First-principles data

| compound | symmetry | theory | mean distance between the germanium site and the 6 closest atoms [angstrom] |
|---|---|---|---|
| Ge3SeTe2 | C2/c | r²SCAN | 2.932 |
| Ge₃S₅Se | Cm | r²SCAN+D3(BJ) | 2.428 |
| GeZr₂O₆ | Cm | r²SCAN | 1.951 |
| SrGeP2O8 | C2/m | r²SCAN | 1.871 |